First-principles data

Compound & Symmetry & Case & Theory & Atom-projected moment m of the Cu atoms closest to the surface [μB] \\
\hline
(121) LiCuVO$_4$ surface & Imma, orthorhombic & outermost layer O, subsurface a half layer of Li and 3 O & r2SCAN & 0.62 \\